Mg3SSeTe (Cm) was studied in DFT (LDA) (remark: doubtful: it includes the strain energy of another functional's geometry), where its E_f equals -1.17 eV atom⁻¹. AgAsCsK (Ama2, No. 40) was studied in DFT-PBEsol, where its E_f equals -0.35 eV atom⁻¹. BCRb (P6_3/mmc, No. 194) was studied in HSEsol, where its calculated direct band gap equals 1.043 eV. ZnSbP (P3m1) was studied in rVV10, where its E_f equals 0.12 eV atom⁻¹. BeSe4Zn3 (Pm, No. 6) (+2.4% biaxial strain in the (010) plane, other dimensions held) was studied in DFT-r2SCAN, where its calculated direct band gap equals 2.065 eV. Within DFT-r2SCAN, Hg2Pb2S5Zn (I-4m2, No. 119) is found to have a minimum optical phonon frequency ω_min at the Γ point (imaginary modes negative) of -47.38 cm⁻¹. Within DFT-r2SCAN, LiPRhSc (F-43m, No. 216) is found to have a volume per atom of 13.8 Å3/atom. Cu2Al2S3O (Pm) was studied in DFT-r2SCAN, where its volumetric mass density equals 4.020 g/cm^3, its mean distance to the closest neighbouring atom equals 2.095 Å, its a equals 5.824 Å, its b equals 3.384 Å, its c lattice constant equals 6.674 Å and its cell angle beta (conventional cell) equals 112.9 degrees.